DFT results

When Cs8CdIn10 (space group P4/nnc) is calculated with DFT-r2SCAN, the average volume per atom is 48.0 Å³/atom. We ran DFT-r2SCAN on LiCu2Si3P3S3 (space group P31m) and found that its average volume per atom is 18.0 Å³/atom.